Computed values

formula  symmetry  case  functional  remark  surface formation energy [J/m^2]
Mg4IrRh3  R-3m  (10-10) surface, 5.0 Å film  HSE06  doubtful: it includes the strain energy of another functional's geometry  1.89
Mn6Co5Ni  Immm  (001) surface, 12.0 Å film  MEAM (force field)  -  1.36
Pb<sub>4</sub>O<sub>2</sub>SBr<sub>2</sub>(010) slab  No. 12  slab thickness = 6.1 Å  SevenNet-0 (machine-learned potential)  -  0.34
YCo<sub>2</sub>Ga<sub>2</sub>(100) slab  No. 139  slab thickness = 6.0 Å  PBEsol  -  2.03
La<sub>2</sub>AgCu(110) slab  No. 123  slab thickness = 7.9 Å  HSE06  doubtful: it includes the strain energy of another functional's geometry  0.82
Zn2OSe  I-42d  (110) surface, 5.4 Å film  SevenNet-l3i5 (machine-learned potential)  -  0.43
TiMoCu(100) slab  No. 129  slab thickness = 6.2 Å  PBEsol  -  2.88
PdAuCu<sub>3</sub>(001) slab  No. 15  slab thickness = 4.3 Å  r2SCAN  -  1.37
Co3Ni2  R-3m  (10-11) surface, 8.5 Å film  LDA  doubtful: it includes the strain energy of another functional's geometry  3.38
WMo  P4/nmm  (100) surface, 11.1 Å film  optB86b-vdW  doubtful: it includes the strain energy of another functional's geometry  3.40
Ti2Pt3Zn  C2/m  (100) surface, 12.3 Å film  r2SCAN  -  1.94
Fe3As  P63/mmc  (0001) surface, 4.2 Å film  HSE06  doubtful: it includes the strain energy of another functional's geometry  1.16